Computed values

anatase TiO2 (I41/amd), N on O's site next to interstitial H, charge +1, spin 1/2, about Cs symmetry, nucleus: Ti with 5 O at 1.87 to 1.99 Å and 1 N at 2.07 Å, 2.07 Å from the atom with the most spin, mean of 2 alike / PBEsol on HSE06 geometries (remark: this charge is never the stable one) / ⁴⁷Ti isotropic hyperfine coupling constant: 1.83 MHz / A_dip(⁴⁷Ti) (A∥ = A_iso + 2A_dip): 0.18 MHz / nuclear quadrupole coupling constant CQ of ⁴⁷Ti: -19.6 MHz / integrated spin magnetization in the atom's Voronoi volume: -0.020 electrons
monoclinic HfO2 (P21/c), interstitial Ti, charge -1, spin 1/2, about C1 symmetry, nucleus: Ti with 6 O at 2.05 to 2.64 Å and 3 Hf at 2.51 to 2.79 Å, part of the defect and with the most spin / r2SCAN on HSE06 geometries (remark: transition-metal guests' couplings missed their lab check; much of the isotropic part may be the PAW potential's error; the orbital term is left out, and may be large; in a test radical the isotropic part was over 25% off the all-electron value) / ⁴⁷Ti isotropic hyperfine coupling constant: -31.2 MHz
antiferrodistortive SrTiO3, Cu at the Ti position, charge -1, spin 1, about C1 symmetry, nucleus: Ti with 6 O at 1.91 to 2.01 Å, 3.9 Å from the atom with the most spin, mean of 3 alike / DD-PBE0 on HSE06 geometries (remark: hardly checked against measurements for such a metal; some of the distortion may be the host's own) / ⁴⁷Ti isotropic hyperfine coupling constant: -4.35 MHz / A_dip(⁴⁷Ti) (A∥ = A_iso + 2A_dip): -0.95 MHz
Si, Ti on a lattice site, charge -1, spin 1/2, about D2d symmetry, nucleus: Ti with 4 Si at 2.50 Å, part of the defect and with the most spin / HSE06 (remark: transition-metal guests' couplings missed their lab check; sensitive to the k-mesh; much of the isotropic part may be the PAW potential's error; the orbital term is left out, and may be large) / ⁴⁷Ti isotropic hyperfine coupling constant: 16.9 MHz